Computed values

Formula; Case; Theory; Remark; Base-10 logarithm of the TiSi₂(001)-to-SiO₂ uptake rate ratio at 150 °C
clean C54 TiSi₂(001) versus amorphous SiO₂ with 4.1 OH groups per nm²; "initial uptake of tricarbonyl(trimethylenemethane)ruthenium after the inhibitor butanethiol (100 Pa; a full layer wherever it stays), under 10 Pa of precursor"; transition-state theory on optB88-vdW//r2SCAN+rVV10 (no better than guessing on published processes); "r2SCAN+rVV10 missed its lab check on sticking probabilities; first steps on ideal surfaces, not a film's selectivity; one patch of a glass that a learned potential made; the reference surface relaxed to a lower form; the slab has a lower form; this approach missed its lab check on selectivity; uptake on TiSi2(001) is rough"; -36.6